Simulation summary

monoclinic Y<sub>4</sub>N<sub>2</sub>STe<sub>2</sub> in C2/m, no. 12
functional: PBEsol
directional harmonic mean hole mass ⟨1/m<sub>h</sub>*⟩⁻¹: 0.318 m₀

trigonal SrNiSO<sub>6</sub> in P312, no. 149, ε<sub>biax</sub> = +1% in the (0001) plane, all other strains zero
functional: PBEsol
directional harmonic mean hole mass ⟨1/m<sub>h</sub>*⟩⁻¹: 2.593 m₀
total energy per atom referenced to zero strain: 2.212 meV per atom
average in-plane stress (σ<sub>xx</sub> + σ<sub>yy</sub>)/2 (tensile > 0): 3.550 GPa

GeSnS2Se2 in Cm
functional: vdW-DF
remark: doubtful
directional harmonic mean hole mass ⟨1/m<sub>h</sub>*⟩⁻¹: 0.580 m₀

trigonal AuAgF<sub>6</sub> in P312, no. 149
functional: r2SCAN
remark: doubtful
directional harmonic mean hole mass ⟨1/m<sub>h</sub>*⟩⁻¹: 1.356 m₀

orthorhombic Lu<sub>2</sub>Cu<sub>2</sub>SrPbTe<sub>6</sub> in Amm2, no. 38
functional: MS-PBEl
directional harmonic mean hole mass ⟨1/m<sub>h</sub>*⟩⁻¹: 0.683 m₀

monoclinic MgSiN<sub>2</sub> in Cm, no. 8, at the lattice parameters of MgGeN<sub>2</sub>
functional: vdW-DF-cx
remark: doubtful
directional harmonic mean hole mass ⟨1/m<sub>h</sub>*⟩⁻¹: 1.424 m₀

triclinic Li<sub>2</sub>HPSe<sub>4</sub> in P1, no. 1
functional: r2SCAN
directional harmonic mean hole mass ⟨1/m<sub>h</sub>*⟩⁻¹: 1.272 m₀

monoclinic ordered Rb<sub>1.5</sub>K<sub>0.5</sub>ZnPb in Pm, no. 6, ε<sub>biax</sub> = -2.25% in the (001) plane
functional: PBEsol
remark: doubtful: the gap is so narrow that the bands may be inverted
directional harmonic mean hole mass ⟨1/m<sub>h</sub>*⟩⁻¹: 1.141 m₀

tetragonal MgB<sub>2</sub>O<sub>4</sub> in I4/m, no. 87
functional: LMBJ
remark: doubtful
directional harmonic mean hole mass ⟨1/m<sub>h</sub>*⟩⁻¹: 5.464 m₀

orthorhombic Cl in Cmce, no. 64, at p = 3 GPa
functional: r2SCAN
remark: doubtful
directional harmonic mean hole mass ⟨1/m<sub>h</sub>*⟩⁻¹: 1.265 m₀

monoclinic InGaS<sub>2</sub>Se in Cm, no. 8
functional: TASK
directional harmonic mean hole mass ⟨1/m<sub>h</sub>*⟩⁻¹: 0.946 m₀

α-HgS, at p = 2 GPa
functional: r2SCAN+D3(BJ)
remark: doubtful: two programs disagree under rev-vdW-DF2
directional harmonic mean hole mass ⟨1/m<sub>h</sub>*⟩⁻¹: 1.122 m₀

tetragonal N in P4<sub>2</sub>/mnm, no. 136
functional: MVS
remark: doubtful
directional harmonic mean hole mass ⟨1/m<sub>h</sub>*⟩⁻¹: 5.696 m₀

cubic ordered ZnS<sub>0.25</sub>Te<sub>0.75</sub> in P-43m, no. 215
functional: TASK
directional harmonic mean hole mass ⟨1/m<sub>h</sub>*⟩⁻¹: 0.294 m₀

tetragonal ordered Cs<sub>0.5</sub>Na<sub>0.5</sub>Br in P4/nmm, no. 129, ε<sub>biax</sub> = +1.5% in the (001) plane, all other strains zero
functional: PBEsol
remark: doubtful
directional harmonic mean hole mass ⟨1/m<sub>h</sub>*⟩⁻¹: 1.325 m₀

Au2Se in Pn-3m
functional: PBEsol
directional harmonic mean hole mass ⟨1/m<sub>h</sub>*⟩⁻¹: 0.603 m₀
shear modulus (VRH average): 1.88 GPa
Young's modulus (Voigt–Reuss–Hill average): 5.58 GPa
elastic stiffness constant C<sub>11</sub>: 68.48 GPa
elastic stiffness constant C<sub>12</sub>: 64.97 GPa

monoclinic As<sub>2</sub>SeS<sub>2</sub>O<sub>2</sub> in C2/c, no. 15
functional: r2SCAN+D3(BJ)
directional harmonic mean hole mass ⟨1/m<sub>h</sub>*⟩⁻¹: 0.650 m₀

cubic K<sub>3</sub>WO<sub>4</sub>F in P-43m, no. 215
functional: HSEsol
remark: doubtful
directional harmonic mean hole mass ⟨1/m<sub>h</sub>*⟩⁻¹: 5.401 m₀

trigonal ordered Cd<sub>0.5</sub>Zn<sub>0.5</sub>S<sub>0.75</sub>Se<sub>0.25</sub> in P3m1, no. 156
functional: GLLB-SC
directional harmonic mean hole mass ⟨1/m<sub>h</sub>*⟩⁻¹: 0.404 m₀

orthorhombic Cs<sub>2</sub>Rb<sub>2</sub>NiPdSe<sub>4</sub> in Pmm2, no. 25
functional: PBEsol
remark: doubtful
directional harmonic mean hole mass ⟨1/m<sub>h</sub>*⟩⁻¹: 1.996 m₀

monoclinic MoSeTe in Cm, no. 8, ε<sub>biax</sub> = -1.5% in the (100) plane
functional: r2SCAN+rVV10
remark: doubtful
directional harmonic mean hole mass ⟨1/m<sub>h</sub>*⟩⁻¹: 0.980 m₀

rhombohedral KRhSe<sub>2</sub> in R-3m, no. 166, uniaxially strained by -1% along [0001]
functional: mBJ
directional harmonic mean hole mass ⟨1/m<sub>h</sub>*⟩⁻¹: 1.415 m₀

monoclinic In<sub>3</sub>AsS<sub>3</sub> in Cm, no. 8
functional: v2-sregTM
remark: doubtful
directional harmonic mean hole mass ⟨1/m<sub>h</sub>*⟩⁻¹: 0.719 m₀

rhombohedral ScGe<sub>3</sub>O<sub>6</sub>H<sub>3</sub> in R3m, no. 160, at p = 3 GPa
functional: r2SCAN
directional harmonic mean hole mass ⟨1/m<sub>h</sub>*⟩⁻¹: 3.263 m₀